First-principles data

According to harmonic transition-state theory on optB88-vdW//rev-vdW-DF2, Ru(CO)5* → Ru(CO)4* + CO* on Ru(0001) precovered with 10.1 H atoms/nm² (slab cell with a surface area of 1.59 nm²) (remark: the same calculation in rev-vdW-DF2 missed its lab check on clean surfaces' barriers; the search may have missed a lower arrangement of the layer; may be too fast, as any rise to the separated fragments isn't counted) has a log10(sr) at 300 °C, with sr the reactive sticking coefficient without blocking by the layer of 0.0.

At the harmonic transition-state theory on RPBE//rev-vdW-DF2 level, the reaction Mo((CH3)3CN)2(N(CH3)2)2* → Mo(CH3C(CH2)(CH3)N)((CH3)3CN)(N(CH3)2)2* + H* on Mo(321) precovered with 3.0 N(CH3)2 per nm² (1.67 nm² cell) (remark: any barrier to entering the layer is left out; may be too fast, as any rise to the separated fragments isn't counted) shows a log10(sr) at 300 °C, with sr the reactive sticking coefficient without blocking by the layer of -68.6.

At the harmonic transition-state theory on RPBE//rev-vdW-DF2 level, the reaction SiH3N(CH3)2* → N(CH3)2* + SiH3* on Co/Si-terminated CoSi(100) precovered with 8.5 Cl per nm² (slab cell with a surface area of 1.17 nm²) (remark: the surface itself rearranges; the layer rearranges into a higher form than its reference, and a lower one may exist; a lower path, on which other bonds change too, may exist; only an estimate, as no saddle converged; may be too fast, as any rise to the separated fragments isn't counted) shows a log10(sr) at 300 °C, with sr the reactive sticking coefficient without blocking by the layer of -57.3.

According to harmonic transition-state theory on r2SCAN+rVV10//rev-vdW-DF2, the reaction Ni(EtCp)2* → Ni(EtCp)* + (EtCp)* on Ni/Si-terminated NiSi(111) precovered with 2.6 H per nm² (slab cell with a surface area of 1.54 nm²) (remark: the same calculation in rev-vdW-DF2 missed its lab check on clean surfaces' barriers; any barrier to entering the layer is left out; DFT didn't follow the whole path; may be too fast, as any rise to the separated fragments isn't counted) has a log10(sr) at 300 °C, with sr the reactive sticking coefficient without blocking by the layer of -3.9.

At the harmonic transition-state theory on rev-vdW-DF2 level, the dissociation of adsorbed CH3OH into adsorbed CH2OH and H on CO-precovered Rh(211) (9.4 CO per nm²) (slab cell with a surface area of 1.07 nm²) (remark: this method missed its lab check on clean surfaces' barriers; the barrier may be far too high, as the path may not begin at the reactant's lowest pose; any barrier to entering the layer is left out) shows a log10(sr) at 300 °C, with sr the reactive sticking coefficient without blocking by the layer of -4.6.

According to harmonic transition-state theory on r2SCAN+rVV10//rev-vdW-DF2, the reaction Ir(C2H4)2(Cp)* → Ir(cyclo[CCHCHCHCH])(C2H4)2* + H* on Ir(211) precovered with 1.6 (Cp) per nm² (1.82 nm² cell) (remark: the same calculation in rev-vdW-DF2 missed its lab check on clean surfaces' barriers; may be too fast, as any rise to the separated fragments isn't counted) has a log10(sr) at 300 °C, with sr the reactive sticking coefficient without blocking by the layer of 0.0.

At the harmonic transition-state theory on rev-vdW-DF2 level, the reaction Sc(Me-amd)3* → Sc(Me-amd)2* + Me-amd* on Al/Sc-terminated Al3Sc(111) precovered with 2.0 Me-amd per nm² (2.03 nm² cell, Me-amd: N,N'-dimethylacetamidinate) (remark: this method missed its lab check on clean surfaces' barriers; the layer rearranges into a higher form than its reference, and a lower one may exist; any barrier to entering the layer is left out; may be too fast, as any rise to the separated fragments isn't counted) shows a log10(sr) at 300 °C, with sr the reactive sticking coefficient without blocking by the layer of -12.9.

At the harmonic transition-state theory on rev-vdW-DF2 level, the reaction SiH3N(CH3)2* → N(CH3)2* + SiH3* on Si-terminated tetragonal MoSi2(112) precovered with 8.1 CO per nm² (1.24 nm² cell) (remark: this method missed its lab check on clean surfaces' barriers; the layer has a lower arrangement that the search missed; the surface itself rearranges; counts from the reactant's rearranged layer; the top may be too high, as its layer is in a higher form than the reactant's; may include a further rebuilding of the surface; may be too fast, as any rise to the separated fragments isn't counted) shows a log10(sr) at 300 °C, with sr the reactive sticking coefficient without blocking by the layer of -23.3.

At the harmonic transition-state theory on RPBE//rev-vdW-DF2 level, the reaction Ru(C6H6)(chd)* → Ru(C6H6)* + chd* on Al-terminated RuAl(100) precovered with 14.9 Al per nm² (1.61 nm² cell, chd: 1,3-cyclohexadiene) (remark: the barrier may be too high, as the path starts above the reactants' lowest state; the layer is metastable; no saddle, and the path may rise further; may be too fast, as any rise to the separated fragments isn't counted) shows a base-10 logarithm of the reactive sticking coefficient at 300 °C of -31.8.

At the harmonic transition-state theory on RPBE//rev-vdW-DF2 level, SiHCl3* → SiHCl2* + Cl* on the Si-terminated TaSi2(10-12) surface with 3.9 N(CH3)2/nm² preadsorbed (slab cell with a surface area of 1.53 nm²) (remark: the barrier may be too low, as DFT didn't follow the whole path) shows a log10(sr) at 300 °C, with sr the reactive sticking coefficient without blocking by the layer of -20.2.

At the harmonic transition-state theory on rev-vdW-DF2 level, H loss from Si3H8* to give SiH3SiH2SiH2* and H* on the Si-terminated (112) facet of tetragonal-phase WSi2 already carrying 6.4 Br adatoms per nm² (slab cell with a surface area of 1.24 nm²) (remark: this method missed its lab check on clean surfaces' barriers; the layer has a lower arrangement that the search missed; the surface itself rearranges; the layer rearranges into a higher form than its reference, and a lower one may exist; the saddle is mainly another motion than the bond's breaking) shows a log10(sr) at 300 °C, with sr the reactive sticking coefficient without blocking by the layer of -11.0.